DFT results

transition-state theory on rev-vdW-DF2//r2SCAN+rVV10 gives Mo(CO)6 adsorbed on a full inhibitor layer of acetic acid (bound by AcOH → C2H3O2* + ½ H2; 7.4 per nm²), less one molecule per cell, on clean W(110) surface (in-plane cell area 1.48 nm², pressure of the gas 10 Pa) (remark: not checked against measurements; with estimated vibrations) a common logarithm of the fraction of sites occupied by the intact molecule at equilibrium at 250 °C, disregarding reactions of -10.4.
transition-state theory on HSE06-D3(BJ)//r2SCAN+rVV10 gives butanethiol adsorbed on hydroxylated rutile SnO2(110), with 4.7 terminal OH and 4.7 bridging OH per nm² (in-plane cell area 1.29 nm², pressure of the gas 10 Pa) (remark: not checked against measurements; sensitive to the slab's thickness) a common logarithm of the fraction of sites occupied by the intact molecule at equilibrium at 250 °C, disregarding reactions of -6.9.
transition-state theory on r2SCAN+rVV10 predicts that H2O adsorbed on a full inhibitor layer of acetylacetone (enol) (bound by Hacac → C5H7O2* + ½ H2; 3.4 per nm²) on clean (100)-oriented TiN surface (in-plane cell area 1.78 nm², pressure of the gas 10 Pa) (remark: this method missed its lab check on layers' densities and losses) has a common logarithm of the fraction of sites occupied by the intact molecule at equilibrium at 250 °C, disregarding reactions of -1.9.
transition-state theory on rev-vdW-DF2//r2SCAN+rVV10 gives (1,3-cyclohexadiene)(p-cymene)ruthenium adsorbed on a-TiO<sub>2</sub> slab with 4.1 surface OH per nm² (in-plane cell area 1.46 nm², pressure of the gas 10 Pa) (remark: not checked against measurements; one patch of a glass that a learned potential made) a common logarithm of the fraction of sites occupied by the intact molecule at equilibrium at 250 °C, disregarding reactions of -4.8.
transition-state theory on r2SCAN+rVV10 gives (cyclopentadienyl)trimethoxohafnium adsorbed on a full inhibitor layer of acetylacetone (enol) (bound by Hacac → C5H7O2* + ½ H2; 2.5 per nm²) on clean Ru(0001) surface (in-plane cell area 1.57 nm², pressure of the gas 10 Pa) (remark: not checked against measurements; with estimated vibrations) a common logarithm of the fraction of sites occupied by the intact molecule at equilibrium at 250 °C, disregarding reactions of -6.6.
transition-state theory on HSE06-D3(BJ)//r2SCAN+rVV10 predicts that MoCl5 adsorbed on Si(100)-(2×1), with one H on each dimer atom (1.18 nm² cell, gas at 10 Pa) (remark: not checked against measurements) has a common logarithm of the fraction of sites occupied by the intact molecule at equilibrium at 250 °C, disregarding reactions of -3.7.
transition-state theory on r2SCAN+rVV10 gives MoO2Cl2 adsorbed on a full inhibitor layer of butanethiol (bound by BuSH → C4H9S* + ½ H2; 6.1 per nm²) on clean Cu(111) surface (in-plane cell area 1.48 nm², pressure of the gas 10 Pa) (remark: not checked against measurements; with estimated vibrations) a common logarithm of the fraction of sites occupied by the intact molecule at equilibrium at 400 °C, disregarding reactions of -9.2.
transition-state theory on HSE06-D3(BJ)//r2SCAN+rVV10 gives HfCl4 adsorbed on AlN(0001) with a mixed 3:1 NH<sub>2</sub>:NH<sub>3</sub> termination, one group on every top Al atom (in-plane cell area 1.00 nm², pressure of the gas 10 Pa) (remark: not checked against measurements; the polar slab has an unscreened field) a common logarithm of the fraction of sites occupied by the intact molecule at equilibrium at 250 °C, disregarding reactions of 0.0.
transition-state theory on r2SCAN+rVV10 predicts that diethylzinc adsorbed on a full inhibitor layer of (dimethylamino)trimethylsilane (bound by SiMe3(NMe2) → SiC5H14N* + ½ H2; 2.0 per nm²) on clean Mo(110) surface (in-plane cell area 1.54 nm², pressure of the gas 10 Pa) (remark: not checked against measurements; the adsorbed precursor has a lower state, perhaps behind a barrier; the inhibitors move aside, over an unknown barrier; with estimated vibrations) has a common logarithm of the fraction of sites occupied by the intact molecule at equilibrium at 250 °C, disregarding reactions of -1.3.
transition-state theory on r2SCAN+rVV10 predicts that H2 adsorbed on amorphous HfO<sub>2</sub> (6.7 OH/nm²) after dissociative adsorption of MoF<sub>6</sub> to MoF<sub>5</sub>* and F* (one surface O transferred to Mo in the relaxed product) (in-plane cell area 1.19 nm², pressure of the gas 10 Pa) (remark: not checked against measurements; one patch of a glass that a learned potential made; the precursor's own reaction is doubtful) has a common logarithm of the fraction of sites occupied by the intact molecule at equilibrium at 250 °C, disregarding reactions of -7.9.
transition-state theory on optB88-vdW//r2SCAN+rVV10 gives WF6 adsorbed on a-SiO<sub>2</sub> slab with 4.1 surface OH per nm² (in-plane cell area 1.45 nm², pressure of the gas 10 Pa) (remark: not checked against measurements; one patch of a glass that a learned potential made; the slab has a lower form) a common logarithm of the fraction of sites occupied by the intact molecule at equilibrium at 250 °C, disregarding reactions of -6.3.
transition-state theory on r2SCAN+rVV10 gives TaCl5 adsorbed on a-Si<sub>3</sub>N<sub>4</sub> with an areal density of 4.3 per nm² for NH<sub>2</sub> and 4.3 per nm² for NH (in-plane cell area 1.16 nm², pressure of the gas 10 Pa) (remark: not checked against measurements; includes a surface proton's move; one patch of a glass that a learned potential made; the slab has a lower form) a common logarithm of the fraction of sites occupied by the intact molecule at equilibrium at 250 °C, disregarding reactions of 0.0.
transition-state theory on rev-vdW-DF2//r2SCAN+rVV10 predicts that bis(ethylcyclopentadienyl)ruthenium adsorbed on a full inhibitor layer of acetylacetone (enol) (bound by Hacac + OH* → C5H7O2* + H2O; 3.0 per nm²) on m-ZrO<sub>2</sub>(-111) hydroxylated with 4.5 bridging OH nm⁻² (in-plane cell area 1.33 nm², pressure of the gas 10 Pa) (remark: not checked against measurements; with estimated vibrations) has a common logarithm of the fraction of sites occupied by the intact molecule at equilibrium at 250 °C, disregarding reactions of -9.3.
transition-state theory on HSE06-D3(BJ)//r2SCAN+rVV10 gives MoO2Cl2 adsorbed on a full inhibitor layer of butylphosphonic acid (bound by BuPO3H2 + OH* → PC4H10O3* + H2O; 3.4 per nm²), less one molecule per cell, on amorphous MoO3 with 4.1 OH per nm² (a model of molybdenum's native oxide) (1.46 nm² cell, gas at 10 Pa) (remark: not checked against measurements; one patch of a glass that a learned potential made; the reference layer relaxed to a lower form; with estimated vibrations) a common logarithm of the fraction of sites occupied by the intact molecule at equilibrium at 400 °C, disregarding reactions of -8.0.
transition-state theory on r2SCAN+rVV10 gives tetrakis(dimethylamido)hafnium adsorbed on a full inhibitor layer of acetic acid (bound by AcOH → C2H3O2* + H*; 3.2 per nm²), less one molecule per cell, on bare C54-TiSi2(001) (1.57 nm² cell, gas at 10 Pa) (remark: not checked against measurements; the slab has a lower form; with estimated vibrations) a common logarithm of the fraction of sites occupied by the intact molecule at equilibrium at 250 °C, disregarding reactions of -4.4.
transition-state theory on r2SCAN+rVV10 gives MoO2Cl2 adsorbed on a full inhibitor layer of HCOOH (bound by HCOOH + OH* → CHO2* + H2O; 4.5 per nm²) on amorphous Al2O3 with 7.2 OH per nm² (1.11 nm² cell, gas at 10 Pa) (remark: not checked against measurements; one patch of a glass that a learned potential made; the slab has a lower form; with estimated vibrations) a common logarithm of the fraction of sites occupied by the intact molecule at equilibrium at 400 °C, disregarding reactions of -6.4.
transition-state theory on rev-vdW-DF2//r2SCAN+rVV10 predicts that tricarbonyl(trimethylenemethane)ruthenium adsorbed on a full inhibitor layer of acetic acid (bound by AcOH + OH* → C2H3O2* + H2O; 3.4 per nm²) on amorphous WO3 with 4.1 OH per nm² (a model of tungsten's native oxide) (1.46 nm² cell, gas at 10 Pa) (remark: not checked against measurements; one patch of a glass that a learned potential made; with estimated vibrations) has a common logarithm of the fraction of sites occupied by the intact molecule at equilibrium at 250 °C, disregarding reactions of -9.4.
transition-state theory on r2SCAN+rVV10 predicts that aniline adsorbed on clean Co(0001) surface (in-plane cell area 0.84 nm², pressure of the gas 10 Pa) has a common logarithm of the fraction of sites occupied by the intact molecule at equilibrium at 250 °C, disregarding reactions of 0.0.